Computed values

| Compound | Symmetry | System | Theory | Result |
|---|---|---|---|---|
| Co$_{3}$NTe | Fd$\bar{3}$m | - | GGA-PBEsol | mass per unit volume 8.75 g/cm3; DOS at E$_{F}$ 0.98 per eV per atom |
| YFeSi2 | Cmcm | no spin | r²SCAN | mass per unit volume 5.13 g/cm3; crystal binding energy relative to isolated atoms 5.11 eV atom⁻¹; DOS at E$_{F}$ 0.56 per eV per atom |